Simulation summary

Task: estimate the HISS result for the Co_i defect in Si (spin-polarized, total moment 2 μB at charge state +1 and 1 μB at charge state 0) (remark: the spin is unsure; a lower electronic state was found; one charge would lose its carrier to a band; such barriers missed their lab check, and real ones can be far lower).
Answer: Eb,n (classical, CC diagram, q = +1 before capture) 0.10 eV

Task: estimate the DD-r²SCAN result for the Cr_Ga defect in monoclinic Ga2O3 (6-fold O-coordinated Ga site, mean distance 2.00 Å, total magnetic moment 2 μB for q = +1 and 3 μB for q = 0) (remark: such barriers missed their lab check, and real ones can be far lower).
Answer: Eb,n (classical, CC diagram, q = +1 before capture) 1.88 eV and Marcus barrier for electron capture in charge state +1 2.28 eV

Task: estimate the DD-r²SCAN result for N on O's site in monoclinic HfO2 (P21/c) (on the O site with 3 Hf neighbours at a mean 2.08 Å, net spin 0 μB at charge +3 and 1 μB at charge +2, in a metastable form at charge +2) (remark: one charge is never the lowest (negative U); a lower electronic state was found; the carrier changes its orbital on the way; one vibration describes it poorly; from an extrapolated curve; such barriers missed their lab check, and real ones can be far lower).
Answer: Eb,n (classical, CC diagram, q = +3 before capture) 0.01 eV

Task: estimate the HISS result for the Mg_Si defect in quartz (O2Si) (#154) (spin-polarized, total moment 1 μB at charge state +1 and 0 μB at charge state 0) (remark: it has rearranged away from the named sites; the same atoms are lower as another defect; the carrier changes its orbital on the way; from an extrapolated curve; such barriers missed their lab check, and real ones can be far lower).
Answer: classical hole-capture energy barrier from the crossing of the configuration-coordinate curves, initial charge 0 0.01 eV

Q: What does DFT-r2SCAN give for the Pt_i defect in 4H-CSi (spin-polarized, total moment 1 μB at charge state -1 and 0 μB at charge state -2) (remark: such barriers missed their lab check, and real ones can be far lower)?
A: The Eb,n (classical, CC diagram, q = -1 before capture) is 0.11 eV, the Marcus barrier for electron capture in charge state -1 is 0.11 eV and the activation barrier for capture of a hole at charge -2, Marcus model is 2.40 eV.

Q: What does DFT-r2SCAN give for the Va_N defect in GaN (spin-polarized, total moment 0 μB at charge state +3 and 1 μB at charge state +2) (remark: one charge is never the lowest (negative U); one charge would lose its carrier to a band; from an extrapolated curve; such barriers missed their lab check, and real ones can be far lower)?
A: The Eb,n (classical, CC diagram, q = +3 before capture) is 0.70 eV.

Q: What does DD-r²SCAN give for Ru on Al's site in α-Al2O3 (R-3c) (net spin 2 μB at charge -3 and 1 μB at charge -4, in a metastable form at charge -3) (remark: one charge is never the lowest (negative U); an unsure charge correction; one vibration describes it poorly; such barriers missed their lab check, and real ones can be far lower)?
A: The Eb,n (classical, CC diagram, q = -3 before capture) is 1.31 eV.

Q: What does DFT-HSE06 give for the (Va_O + Li_Zn) complex in GaInO4Zn (#10) (ordered cations, at the O site with nearest neighbours 3 In + 1 Zn (d_avg = 2.12 Å), spin moment 1 μB in the 0 charge state and 0 μB in the -1 charge state) (remark: one charge is never the lowest (negative U); such barriers missed their lab check, and real ones can be far lower)?
A: The Eb,n (classical, CC diagram, q = 0 before capture) is 0.15 eV, the Marcus barrier for electron capture in charge state 0 is 0.15 eV, the classical hole-capture energy barrier from the crossing of the configuration-coordinate curves, initial charge -1 is 0.98 eV and the activation barrier for capture of a hole at charge -1, Marcus model is 1.13 eV.